Simulation summary

Within HSE06 on r²SCAN geometries, an O atom (bonded to 1 In and 3 Zn; 3.70 Å from the defect) at an O vacancy holding two H (charge 0; as two H on metals; the missing O was bonded to 4 Zn; nearest metals Zn at 1.7 Å, Zn at 2.0 Å, Zn at 2.5 Å, Zn at 3.1 Å and Zn at 3.4 Å) in amorphous ternary oxide containing indium and zinc in a mole ratio of 1 to 3 (remark: such values missed their lab check; a learned potential made the glass; includes a lasting rearrangement of the glass) is found to have a quadrupole coupling C_Q of ¹⁷O of 1.76 MHz.
An O atom (bonded to 2 Ga and 1 Zn; 2.85 Å from the defect) at an O vacancy (charge 0; the missing O was bonded to 3 Ga; nearest metals Ga at 1.5 Å, Ga at 1.5 Å, Ga at 2.0 Å, Ga at 3.2 Å and Zn at 3.3 Å) in amorphous ternary oxide containing gallium and zinc in a mole ratio of 5 to 1 was studied in LAK on r²SCAN geometries (remark: such values missed their lab check; a learned potential made the glass), where its quadrupole coupling C_Q of ¹⁷O equals 5.09 MHz.
An O atom (bonded to 2 In and 1 Zn at 1.93 to 2.14 Å) in amorphous ternary oxide containing indium and zinc in a mole ratio of 2 to 1 (pristine, quenched model 3) was studied in r²SCAN with semicore states (remark: such values missed their lab check; a learned potential made the glass), where its quadrupole coupling C_Q of ¹⁷O equals 4.94 MHz.
An O atom (bonded to 4 In; 2.74 Å from the defect) at an O vacancy (charge 0; the missing O was bonded to 4 In; nearest metals In at 1.7 Å, In at 2.0 Å, In at 2.5 Å, In at 2.9 Å and Zn at 3.7 Å) in amorphous mixed oxide of indium, gallium and zinc in the atomic proportions 10:1:1 was studied in HSE06 on r²SCAN geometries (remark: such values missed their lab check; a learned potential made the glass), where its quadrupole coupling C_Q of ¹⁷O equals 3.80 MHz.